Cd4STe3 in R3m, #160 / PET-MAD-S 1.6 (machine-learned potential) / atomic volume: 32.6 Å^3/atom